Q: What does PBE give for BiRhO [P4/nmm]?
A: The mean atomic volume is 17.3 Å³ per atom.